Simulation summary

| crystal | space group | case | functional | remark | result | experiment |
|---|---|---|---|---|---|---|
| PbMgO2 | P4/nmm | - | HSE | - | calculated electronic band gap 2.84 eV | - |
| HfZrTiN3 | C2 | C substituting for N (site 3 of 3), 1 in 15 | r²SCAN | - | a-axis lattice constant 5.484 Å; cell parameter along the b axis 9.485 Å; unit cell dimension c 3.163 Å; mean distance between the dopant and its 6 nearest neighbours 2.211 Å; relative change in mean atomic volume 0.557 % | - |
| GaInSeTe | R3m, No. 160 | two-dimensional crystal, 2 layers | PBE+D3(BJ) | - | average distance from each atom to its closest neighbor 2.638 Å; distance between the outermost atomic planes 13.54 Å; average layer spacing d_avg 8.306 Å | - |
| GaN | - | (110) film, about 10 Å thick | HSE06@PBE | - | calculated minimum direct band gap 2.837 eV | - |
| RuO2 | P42/mnm | W substituting for Ru, 1 in 8 | GGA-PBEsol | - | a-axis lattice constant 4.535 Å; unit cell dimension c 3.051 Å; mean distance between the dopant and its 6 nearest neighbours 1.940 Å; relative change in mean atomic volume 1.665 % | - |
| wurtzite CdSe | P63mc | neutral Cd vacancy, 36-atom cell | LDA | - | average outward displacement of the defect's nearest neighbors -0.247 Å; maximum atomic displacement in the host lattice 0.290 Å | - |
| MoTaNb2S4Se4 | - | two-dimensional crystal | GFN1-xTB (tight binding) | - | density of states within about 0.4 eV of the Fermi energy 0.692 states/eV per atom | - |
| Al2GaInO6 | Cm, No. 8 | neutral vacant Al site (4-fold site), 30-atom cell | GGA-PBE | - | total spin magnetic moment of the cell 3 μ_B; largest local spin magnetic moment μ_spin 0.583 μ_B | - |
| B20 SnRh (001) surface | - | 10.2 Å film | optB88-vdW | doubtful: it includes the strain energy of another functional's geometry | surface energy per unit area 0.88 J m-2 | - |
| MgZn2SeTe2 | Imm2 | (100) surface, 8.5 Å film | GGA-PBEsol | - | conduction band minimum below the vacuum level 3.48 eV | - |
| HfSiSn2O8 | Immm, No. 71 | - | r²SCAN | - | electron band mass 0.31 m0 | - |
| Ta9Co2S6 | P-62m | - | GGA-PBEsol | doubtful: it includes the strain energy of another functional's geometry | enthalpy of formation -0.82 eV per atom | - |
| ZrTaNb2N4 | P-6m2 | neutral Zr-on-Nb antisite, 32-atom cell | r²SCAN | - | average outward displacement of the defect's nearest neighbors 0.038 Å; maximum atomic displacement in the host lattice 0.042 Å | - |
| AuPt | P4/mmm, No. 123 | - | PET-OMAD-S (machine-learned potential) | - | bulk modulus K 218 GPa | - |
| In2PSb | R3m | neutral P interstitial, 28-atom cell | WC | - | density of states within about 0.4 eV of the Fermi energy 0.137 states/eV per atom | - |
| NaSbO3 | Fd-3m | neutral Sb interstitial, 40-atom cell | GGA-PBE | - | maximum atomic displacement in the host lattice 2.383 Å | - |
| mercury telluride (HgTe) | I-4m2, No. 119 | (100) face, 14.7 Å film | PET-OMat-S (machine-learned potential) | - | surface energy per unit area 0.08 J m-2 | - |
| titanium monosilicide (TiSi) | Cmmm, No. 65 | Zr-for-Ti substitution, 1 in 16 | GGA-PBE | - | a-axis lattice constant 3.664 Å; cell parameter along the b axis 4.248 Å; unit cell dimension c 3.815 Å; mean distance between the dopant and its 12 nearest neighbours 2.844 Å; relative change in mean atomic volume 1.561 % | - |
| NbTa2C3 | C2/m, No. 12 | - | PET-OMAD-S (machine-learned potential) | - | volume per atom 11.0 Å³/atom | - |
| ordered ZrS1.5Se0.5 | P3m1, No. 156 | neutral vacant S site (site 2 of 3), 24-atom cell, from the pure elements | PBE+D3(BJ) | - | energy of formation 3.97 eV | - |
| AlSb | F-43m | (110) surface, 6.5 Å film | GGA-PBE | - | work function Φ 4.91 eV | work function 4.86 eV (single crystal, (110) face, 300 K) |
| CrTiN2 (110) surface | P4/mmm, No. 123 | 8.4 Å film | WC | doubtful: it includes the strain energy of another functional's geometry | surface energy per unit area 1.46 J m-2 | - |
| cubic GaKRb2F6 | - | Tl-for-K substitution, 1 in 4 | MACE-MPA-0 (machine-learned potential) | - | ΔE_sub 2.43 eV | - |
| NbTaC | C2/m, No. 12 | N-for-C substitution, under +1.5% of biaxial strain in the (11-20) plane, 1 in 8 | GGA-PBEsol | doubtful: it includes the strain energy of another functional's geometry | ΔE_sub -1.30 eV | - |
| C40 niobium disilicide (0001) surface | P6422, No. 181 | 8.8 Å film | r²SCAN | - | density of states within about 0.2 eV of the Fermi energy 0.711 states/eV per atom | - |
| AlGa3P2As2 | R3m, No. 160 | - | HSE06@PBE | - | calculated largest energy gap near the Fermi level 1.737 eV; calculated HOMO-LUMO gap 1.737 eV | - |
| In3PAsSb (100) surface | Imm2, No. 44 | 4.4 Å film | GGA-PBE | - | conduction band minimum below the vacuum level 3.81 eV | - |
| TiSiC2 | P63mc | - | GGA-PBE | - | lowest zone-centre optic mode frequency (negative when imaginary) 81.77 cm-1 | - |
| RuHfSr2O6 | I4/m, No. 87 | - | GGA-PBE | - | enthalpy of formation -2.55 eV per atom | - |
| magnesium telluride (MgTe) | - | (001) thin film, about 12 Å thick | GGA-PBEsol | - | ionization potential (IP) 5.09 eV | - |
| NbWO4 | Cmmm, No. 65 | - | GGA-PBE | - | volume per atom 11.6 Å³/atom | - |
| CdTeMoO6 | P-421m, No. 113 | - | TPSS | doubtful | orientationally averaged effective hole mass (harmonic average) 1.805 m0 | - |